First-principles data

* the reaction CH3OH* → CH2OH* + H* on Ru(0001) precovered with 5.9 CH3 per nm², 1.02 nm² cell: harmonic transition-state theory on rev-vdW-DF2 (remark: this method missed its lab check on clean surfaces' barriers; any barrier to entering the layer is left out) log10 of the reactive sticking coefficient at 300 °C, neglecting site blocking by the layer -6.0